With r2SCAN+rVV10, we obtain for BuSH adsorbed on bare monoclinic WO3(001) (coverage 0.92 per nm², intact) a shortest S-W bond length between adsorbate and surface of 2.82 Å.
Calculations on the gas-phase dissociative electron attachment e⁻ + PhEt → Ph⁻ + C2H5 (parent molecule: ethylbenzene) with ωB97M-V//ωB97X-D3(BJ) (remark: not checked against measurements) yield a reaction threshold energy from thermochemistry at 0 K of 3.22 eV.
Calculations on the reaction [C2H3O2]* + HfCpCl3 → Cl* + [C2H3O2]Hf(C5H5)Cl2* (HfCpCl3 = trichloro(cyclopentadienyl)hafnium) at a full inhibitor layer of acetic acid (bound by AcOH → C2H3O2* + ½ H2; 7.6 per nm²) on Ru (0001), bare (1.57 nm² supercell, gas pressure 10 Pa) with transition-state theory on optB88-vdW//r2SCAN+rVV10 (remark: not checked against measurements; a higher saddle may lie on the way; a product has no bond to the surface, and might desorb; with estimated vibrations) yield a log10 of the site-normalized net reaction rate in s⁻¹ at 150 °C, with competing channels neglected of -25.3, a log10 of the site-normalized net reaction rate in s⁻¹ at 250 °C, with competing channels neglected of -20.9 and a log10 of the site-normalized net reaction rate in s⁻¹ at 350 °C, with competing channels neglected of -17.9.
Calculations on the reaction O-H* + SiH3(NiPr2) → O-SiH2(NiPr2)* + H2 (first ligand exchange) on α-cristobalite SiO2(101) with 4.9 single silanols per nm² (1.63 nm² cell) with HSE06-D3(BJ)//r2SCAN+rVV10 yield a calculated thin-slab band gap with surface states for the starting surface of 7.75 eV, a highest occupied level of the slab relative to the vacuum level before the reaction of -9.20 eV, a position of the initial slab's lowest empty electronic state relative to E_vac of -1.44 eV, a calculated band gap Eg of the thin slab with surface states at the transition-state geometry of 5.62 eV, a calculated gap between the highest occupied and lowest unoccupied levels of the reacted thin slab (surface states included, any gaseous product removed) of 5.76 eV and a position of the slab's highest filled level on the vacuum scale following the reaction and release of any volatile product of -6.65 eV.
With r2SCAN+rVV10//rev-vdW-DF2, we obtain for CHNH(ads) → CH(ads) + NH(ads) on mixed-terminated (Al/Ir) IrAl(110) (remark: the same calculation in rev-vdW-DF2 missed its lab check) a reaction barrier measured from the adsorbed reactant of 1.36 eV.
With r2SCAN+rVV10, we obtain for the reaction Si-C + HCl → Si-Cl + H-C of one molecule with one Si-C bond in a-SiCN:H with 39 at.% H (modeled as Si36N22C28H54) (one bond chosen for a low TS, 1.92 Å long, coordination 2 N + 2 C at the attacked Si and 1 H + 3 Si at the leaving C, angles to the bond at that C 93°, 102°, 146°) (remark: the glass is a bond-switching model) a ΔZPE of the pre-reaction complex (vs. free molecule + bare glass) of 0.03 eV and a zero-point contribution to the energy of reaction (referenced to the isolated molecule and pristine glass) of 0.18 eV.
Calculations on a Zn atom (neighbours O at 1.90, 1.93 and 1.96 Å; H at 1.73 Å; nearest metal In at 3.04 Å; 1.73 Å from the defect) at interstitial H (charge -1; as H on metal; nearest metals Zn at 1.7 Å, In at 1.8 Å, In at 2.8 Å, Ga at 3.3 Å and Zn at 3.5 Å) in a-InGaZnO4 model prepared by cooling at 3 K/ps with r2SCAN ΔSCF (remark: not checked against measurements; a learned potential made the glass; usually not the lowest form at this charge; without the cell's charged background, about 0.2 eV higher per unit of positive charge) yield a Zn 2p core-level binding energy shift relative to the Zn average in the defect-free film of -0.07 eV.
With r²SCAN, we obtain for O-vacancy defect near the interface between Si4O5N2 and Si(001) (4.7 Å into the amorphous Si4O5N2 from interface 1, total charge 0, reaction: among the atoms of Si-Si + a free H atom, a step that forms Si-H) (remark: one path at one site in one model; the start was held apart, and is no minimum; not checked against measurements) a ΔE = E_final − E_initial of -3.01 eV.
With r2SCAN+rVV10, we obtain for HfCl4 adsorbed on fluorinated monoclinic HfO2(001), with 7.6 bridging F per nm² (coverage 0.95 per nm², intact) (remark: one of several forms of this termination; the surface is metastable, as it has a lower form) a shortest Cl-Hf bond length between adsorbate and surface of 2.62 Å, a shortest Hf-F bond length between adsorbate and surface of 2.49 Å, a shortest Hf-O bond length between adsorbate and surface of 2.06 Å and a largest Δr(Hf–Cl) upon adsorption of 0.209 Å.
Calculations on germanium substituting for arsenic (GeAs) in cubic BAs (charge state -1, free-carrier scattering neglected, defect concentration 1 × 10²⁰ cm⁻³, T = 300 K, RTA) with HSE06 (partly with r2SCAN force constants) + T-matrix and Boltzmann transport (remark: the same calculation in r2SCAN missed its lab check on dopants that give free carriers; the change in the bonds probably reaches beyond the atoms calculated) yield an upper cutoff frequency for 50% of the cumulative phonon thermal conductivity of 5.4 THz and a mean free path below which phonons carry 50% of the heat of 610 nm.
Calculations on an S atom (bonded to H and C, and to Cu of the surface) of intact adsorbed PhSH on bare Cu(111) (coverage 1.14 per nm²) with PBEsol ΔSCF on r2SCAN+rVV10 geometries (remark: not checked against measurements) yield a core-level S 2p3/2 binding-energy shift (relative to S bonded to H and C in gaseous PhSH, after adding the adsorbate-free surface's work function) of -0.62 eV.
Calculations on F_Ti in γ-TiAl(110) (Al termination, site depth 1.3 Å) (F ends up off the lattice site after optimization, indexed with 4 atoms per unit cell) with BEEF-vdW on rescaled rev-vdW-DF2 geometries (remark: the same calculation in rev-vdW-DF2 missed its lab check on pure metals; metastable, as a structure with a displaced host atom lies lower) yield a substitution energy of F for Ti (F referenced to gas-phase HF minus ½ H2, Ti to solid Ti) of 0.25 eV and a solute segregation energy (zero at the corresponding site 4.2 Å deep, negative where this site is more stable) of -1.45 eV.